First-principles data

Formula	Space group	System	Functional	Remark	Result
Zn3SeS2	Cc	Ni on Zn's site, site 4a at 0.02 0.41 0.01, in the growth that favours it most	r2SCAN with HSE06 band edges	-	formation energy (charge +1, Fermi level at VBM) 0.04 eV; formation energy (charge 0, Fermi level at VBM) 0.41 eV; formation energy (charge -1, Fermi level at VBM) 2.52 eV; formation energy (charge -2, Fermi level at VBM) 6.04 eV
hexagonal lithium phosphide	-	Mg$_{\mathrm{Li}}$, Wyckoff 4f, x = 1/3, y = 2/3, z = 0.58, chemical potentials most favourable to this defect	r2SCAN with HSE06 band edges	-	formation energy (charge +1, Fermi level at VBM) -0.91 eV; formation energy (charge 0, Fermi level at VBM) 0.35 eV
reidite (zirconium orthosilicate)	I4$_1$/a	F$_{\mathrm{O}}$, growth conditions most conducive to defect formation	r2SCAN with HSE06 band edges	further charges may be stable	formation energy (charge +1, Fermi level at VBM) -3.20 eV; formation energy (charge 0, Fermi level at VBM) 1.56 eV
BaMg$_3$TiN$_4$	Cm	K$_{\mathrm{Ba}}$, growth conditions most conducive to defect formation	r2SCAN with HSE06 band edges	further charges may be stable	formation energy (charge 0, Fermi level at VBM) 1.82 eV; formation energy (charge -1, Fermi level at VBM) 2.41 eV
MgGa2SiN4	I-42m	Si on Ga's site, in the growth that favours it most	r2SCAN with HSE06 band edges	-	formation energy (charge +1, Fermi level at VBM) -2.36 eV; formation energy (charge 0, Fermi level at VBM) 1.78 eV
InNbO$_4$ (indium niobate)	C2/m	F$_{\mathrm{O}}$, most favourable growth environment for this defect, position 4i, (x, y, z) = (0.13, 0, 0.99)	r2SCAN with HSE06 band edges	further charges may be stable	formation energy (charge +1, Fermi level at VBM) -2.92 eV; formation energy (charge 0, Fermi level at VBM) 1.06 eV; formation energy (charge -1, Fermi level at VBM) 6.60 eV
As$_2$SeS$_2$	P2$_1$/c	V$_{\mathrm{As}}$, crystallographic site 4e at (0.29, 0.67, 0.98), synthesis conditions most favoring the defect	r2SCAN+rVV10 with HSE06 band edges	-	formation energy (charge +3, Fermi level at VBM) 1.08 eV; formation energy (charge +2, Fermi level at VBM) 0.65 eV; formation energy (charge +1, Fermi level at VBM) 0.41 eV; formation energy (charge 0, Fermi level at VBM) 1.42 eV; formation energy (charge -1, Fermi level at VBM) 2.23 eV; formation energy (charge -2, Fermi level at VBM) 3.98 eV
AgBS$_2$	R3c	S$_{\mathrm{i}}$, growth conditions most conducive to defect formation	r2SCAN with HSE06 band edges	further charges may be stable	formation energy (charge 0, Fermi level at VBM) 1.03 eV; formation energy (charge -2, Fermi level at VBM) 3.96 eV
Cs$_2$HfF$_6$ (cesium hexafluorohafnate)	P$\bar{3}$m1	H$_{\mathrm{i}}$, growth conditions most conducive to defect formation	r2SCAN with HSE06 band edges	-	formation energy (charge +1, Fermi level at VBM) -3.81 eV; formation energy (charge 0, Fermi level at VBM) 3.34 eV; formation energy (charge -1, Fermi level at VBM) 8.72 eV
Ag2SiO3	P212121	O vacancy, site 4a at 0.1 0.94 0.96, in equilibrium with the phases into which the crystal would decompose	r2SCAN with HSE06 band edges	further charges may be stable	formation energy (charge 0, Fermi level at VBM) 3.16 eV
PbFCl-type yttrium sulfide fluoride	-	S$_{\mathrm{F}}$, growth conditions most conducive to defect formation	r2SCAN with HSE06 band edges	further charges may be stable	formation energy (charge +1, Fermi level at VBM) 1.00 eV; formation energy (charge -1, Fermi level at VBM) 2.94 eV
Ba$_5$Si$_2$N$_6$	P2$_1$2$_1$2$_1$	N$_{\mathrm{Si}}$, Wyckoff 4a, (x, y, z) = (0.19, 0.38, 0.15), μ$_i$ fixed by the compound's decomposition products	r2SCAN with HSE06 band edges	-	formation energy (charge +1, Fermi level at VBM) 1.78 eV; formation energy (charge 0, Fermi level at VBM) 3.38 eV; formation energy (charge -1, Fermi level at VBM) 4.46 eV; formation energy (charge -2, Fermi level at VBM) 6.95 eV; formation energy (charge -3, Fermi level at VBM) 8.90 eV